Computed values

NiAgAl2 [Fm-3m, No. 225]; HSE06; calculated band gap: 0.00 eV